{"formula": "OH-terminated amorphous HfO2 (6.7 OH nm⁻²)", "case": "reaction [C6H6N]* + ZnEt2 → Et* + [C6H6N]ZnEt (ZnEt2 = diethylzinc) at a full inhibitor layer of aniline (bound by aniline + OH* → C6H6N* + H2O; 4.2 per nm²), less one molecule per cell,, supercell area of 1.19 nm²", "xc": "optB88-vdW//r2SCAN+rVV10", "remark": "not checked against measurements; one patch of a glass that a learned potential made", "E(adsorbed products) − E(separated reactants) [eV]": 0.23, "E(separated products) − E(separated reactants) [eV]": 1.31}